C_O near the a-SiO₂/a-InGaZnO₄ interface (model 2), 3.7 Å into the amorphous InGaZnO4 from interface 1
functional: TASK
remark: one site in one model; the glass itself may hold the carrier; includes a wider rearrangement of the stack; an unsure charge correction; the same calculation in HSE06 missed its lab check
(+6/+4) charge transition level above the VBM of amorphous InGaZnO₄: 2.42 eV

N substituting for O, with H added, near the a-Al₂O₃/a-InGaZnO₄ interface, 0.2 Å into the amorphous InGaZnO4 from interface 1
functional: r2SCAN
remark: one site in one model; a metastable level in HSE06; the glass itself may hold the carrier; the passivant doesn't stay bonded at the defect; includes a wider rearrangement of the stack; its depth differs with its charge; the same calculation in HSE06 missed its lab check
(+4/+3) charge transition level above the VBM of amorphous InGaZnO₄: 1.43 eV

C substituting for O, with H added, near the a-HfO₂/a-InGaZnO₄ interface, 3.1 Å into the amorphous InGaZnO4 from interface 1
functional: HSE06
remark: one site in one model; one charge is only metastable; the glass itself may hold the carrier; the passivant doesn't stay bonded at the defect; includes a wider rearrangement of the stack; its depth differs with its charge; this method missed its lab check
(+3/-1) charge transition level above the VBM of amorphous InGaZnO₄: 3.23 eV